According to r2SCAN, Y₄AuS₃ (space group Cmmm, #65) has a plasma frequency of 3.25 eV, a rms Fermi velocity of 3.89 ×10⁵ m/s, a resistivity times mean free path of 20.1 ×10⁻¹⁶ Ω m², a lowest plasma frequency of 2.87 eV, a highest plasma frequency of 3.61 eV and a resistivity times mean free path along best axis of 17.7 ×10⁻¹⁶ Ω m².

At the r2SCAN level, AsSO₅ (space group P1̄, #2) shows a shear modulus of 28.7 GPa, a Young's modulus of 73.6 GPa, a Poisson ratio of 0.28, a density of 3.63 g/cm³, a hydrostatic bulk modulus of 46.4 GPa and a universal anisotropy index of 5.7.

According to r2SCAN, La2ScRh4Ga3 (space group P-4m2) has a mean Bader basin volume (La) of 21.8 Å³, a mean Bader basin volume (Sc) of 11.5 Å³, a mean Bader basin volume (Rh) of 22.8 Å³ and a mean Bader basin volume (Ga) of 16.0 Å³.

At the r2SCAN level, CaAu2InGa (space group P4/nmm) shows a nearest neighbours (Au–Ga) of 2.59 Å, a nearest neighbours (Au–In) of 2.67 Å and a nearest neighbours (Ca–Au) of 3.39 Å.

According to r2SCAN, EuTl₃ (space group P6₃/mmc, #194) has a states at the Fermi level of 0.68 per eV per atom.

At the r2SCAN level, Ti₂FeNiIr₂Ga₂ (space group P4̄m2, #115) shows a field gradient Vzz (Ni) of 0.46 ×10²¹ V/m², a field gradient's asymmetry (Ni) of 0.00, a quadrupole coupling size (Ni) of 1.81 MHz, a highest NQR line (Ni) of 0.903 MHz, a field gradient Vzz (Ga) of 0.99 ×10²¹ V/m² and a field gradient's asymmetry (Ga) of 0.67.

According to r2SCAN, La₂RuAl₃ (space group R3̄m, #166) has a plasma frequency of 3.60 eV, a rms Fermi velocity of 3.90 ×10⁵ m/s and a resistivity times mean free path of 15.8 ×10⁻¹⁶ Ω m².

At the r²SCAN+U level, CsNiIrF₆ (space group Imma, #74) shows a nearest neighbours (Ni–F) of 1.97 Å, a nearest neighbours (Ir–F) of 2.00 Å and a nearest neighbours (Cs–F) of 3.09 Å.

At the r2SCAN level, CaZn2Ga4 (space group C2/m) shows an absorption of a small sphere in water (400 to 700 nm) of 8.0 μm²/μm³ and an absorption of a small sphere in water (700 to 1350 nm) of 2.7 μm²/μm³.

According to r2SCAN, Sr₄AgAuN₂ (space group Amm2, #38) has an absorption of a small sphere in water (400 to 700 nm) of 23 μm²/μm³ and an absorption of a small sphere in water (700 to 1350 nm) of 4.2 μm²/μm³.

At the r2SCAN level, Ca₂InGaO₅ (space group Cmc2₁, #36) shows a bulk modulus of 126 GPa.

At the r2SCAN level, Hf₄GaC₂S (space group P6̄m2, #187) shows a volume of 15.6 Å³/atom.

According to r2SCAN, HfNiIrPt (space group Pmmm, #47) has a mean Bader charge (Hf) of 1.87 e, a mean Bader charge (Ni) of 0.00 e, a mean Bader charge (Ir) of -0.90 e and a mean Bader charge (Pt) of -0.96 e.

According to r2SCAN, Y₂Sc₅ (space group C2/m, #12) has an energy of formation of 0.09 eV/atom.

According to HSE06, BiI₃ (space group P3̄1m, #162) has a calculated band gap of 2.88 eV. As measured, BiI3 (R-3) has a band gap of 1.7 eV.

At the r²SCAN+U level, ZnNi₂O₄ (space group P1, #1) shows an electron mass (at 27° from the normal to the ac plane) of 1.2 m_e, an electron mass (at 8° from [01−1]) of 1.7 m_e and an electron mass (at 8° from a) of 2.8 m_e.